Computed values

Ga₈Pd₃Ba₃ (Immm) | DFT (r2SCAN) | plasma energy ħω_p 3.17 eV | root mean square (RMS) electron velocity on the Fermi surface 5.98 ×10⁵ m/s | product of electrical resistivity ρ and carrier mean free path λ 31.3 ×10⁻¹⁶ Ω m² | minimum plasma frequency 2.69 eV | largest principal plasma frequency 3.51 eV | product of bulk resistivity and mean free path (ρ0λ) along the optimal axis 23.9 ×10⁻¹⁶ Ω m²
Sn₃Ir₄MgSr₂ (P4̄m2) | DFT (r2SCAN) | plasma energy ħω_p 3.49 eV | root mean square (RMS) electron velocity on the Fermi surface 5.23 ×10⁵ m/s | product of electrical resistivity ρ and carrier mean free path λ 21.4 ×10⁻¹⁶ Ω m² | minimum plasma frequency 3.32 eV | largest principal plasma frequency 3.57 eV | product of bulk resistivity and mean free path (ρ0λ) along the optimal axis 20.0 ×10⁻¹⁶ Ω m²
Au₄Pd₇Zr (P1̄) | DFT (r2SCAN) | plasma energy ħω_p 4.31 eV | root mean square (RMS) electron velocity on the Fermi surface 5.66 ×10⁵ m/s | product of electrical resistivity ρ and carrier mean free path λ 16.3 ×10⁻¹⁶ Ω m² | minimum plasma frequency 3.56 eV | largest principal plasma frequency 5.01 eV | product of bulk resistivity and mean free path (ρ0λ) along the optimal axis 12.5 ×10⁻¹⁶ Ω m²
Pt2RhIn (I-4m2) | DFT (r2SCAN) | plasma energy ħω_p 4.65 eV | root mean square (RMS) electron velocity on the Fermi surface 3.59 ×10⁵ m/s | product of electrical resistivity ρ and carrier mean free path λ 9.99 ×10⁻¹⁶ Ω m² | minimum plasma frequency 4.36 eV | largest principal plasma frequency 5.20 eV | product of bulk resistivity and mean free path (ρ0λ) along the optimal axis 9.30 ×10⁻¹⁶ Ω m²
FeTi₂B₂ (P4/mbm) | DFT (r2SCAN) | plasma energy ħω_p 2.62 eV | root mean square (RMS) electron velocity on the Fermi surface 2.65 ×10⁵ m/s | product of electrical resistivity ρ and carrier mean free path λ 21.6 ×10⁻¹⁶ Ω m² | minimum plasma frequency 1.75 eV | largest principal plasma frequency 3.80 eV | product of bulk resistivity and mean free path (ρ0λ) along the optimal axis 11.9 ×10⁻¹⁶ Ω m²
NiCu3Au2 (Cmmm) | DFT (r2SCAN) | plasma energy ħω_p 5.90 eV | root mean square (RMS) electron velocity on the Fermi surface 7.45 ×10⁵ m/s | product of electrical resistivity ρ and carrier mean free path λ 10.9 ×10⁻¹⁶ Ω m² | minimum plasma frequency 5.47 eV | largest principal plasma frequency 6.39 eV | product of bulk resistivity and mean free path (ρ0λ) along the optimal axis 9.74 ×10⁻¹⁶ Ω m²
RhNi₂Sc₆ (Immm) | DFT (r2SCAN) | plasma energy ħω_p 1.99 eV | root mean square (RMS) electron velocity on the Fermi surface 1.82 ×10⁵ m/s | product of electrical resistivity ρ and carrier mean free path λ 24.7 ×10⁻¹⁶ Ω m² | minimum plasma frequency 1.76 eV | largest principal plasma frequency 2.21 eV | product of bulk resistivity and mean free path (ρ0λ) along the optimal axis 22.7 ×10⁻¹⁶ Ω m²
SnIr₂Ba₂ (C2/c) | DFT (r2SCAN) | plasma energy ħω_p 1.15 eV | root mean square (RMS) electron velocity on the Fermi surface 2.81 ×10⁵ m/s | product of electrical resistivity ρ and carrier mean free path λ 122 ×10⁻¹⁶ Ω m² | minimum plasma frequency 0.69 eV | largest principal plasma frequency 1.57 eV | product of bulk resistivity and mean free path (ρ0λ) along the optimal axis 73.9 ×10⁻¹⁶ Ω m²
GaFeHf₂ (P4/mmm) | DFT (r2SCAN) | plasma energy ħω_p 2.88 eV | root mean square (RMS) electron velocity on the Fermi surface 3.57 ×10⁵ m/s | product of electrical resistivity ρ and carrier mean free path λ 22.9 ×10⁻¹⁶ Ω m² | minimum plasma frequency 1.93 eV | largest principal plasma frequency 3.26 eV | product of bulk resistivity and mean free path (ρ0λ) along the optimal axis 18.4 ×10⁻¹⁶ Ω m²
Bi₂Pd₅Sr (Immm) | DFT (r2SCAN) | plasma energy ħω_p 3.75 eV | root mean square (RMS) electron velocity on the Fermi surface 5.09 ×10⁵ m/s | product of electrical resistivity ρ and carrier mean free path λ 18.9 ×10⁻¹⁶ Ω m² | minimum plasma frequency 3.54 eV | largest principal plasma frequency 3.92 eV | product of bulk resistivity and mean free path (ρ0λ) along the optimal axis 16.1 ×10⁻¹⁶ Ω m²
ordered Hf₀.₅Ti₁.₅Sb (I4mm) | DFT (r2SCAN) | plasma energy ħω_p 3.27 eV | root mean square (RMS) electron velocity on the Fermi surface 3.49 ×10⁵ m/s | product of electrical resistivity ρ and carrier mean free path λ 16.9 ×10⁻¹⁶ Ω m² | minimum plasma frequency 2.30 eV | largest principal plasma frequency 3.66 eV | product of bulk resistivity and mean free path (ρ0λ) along the optimal axis 13.7 ×10⁻¹⁶ Ω m²
CrVAs₄ (Cm) | DFT (r2SCAN) | plasma energy ħω_p 1.29 eV | root mean square (RMS) electron velocity on the Fermi surface 2.09 ×10⁵ m/s | product of electrical resistivity ρ and carrier mean free path λ 70.0 ×10⁻¹⁶ Ω m² | minimum plasma frequency 0.98 eV | largest principal plasma frequency 1.67 eV | product of bulk resistivity and mean free path (ρ0λ) along the optimal axis 49.9 ×10⁻¹⁶ Ω m²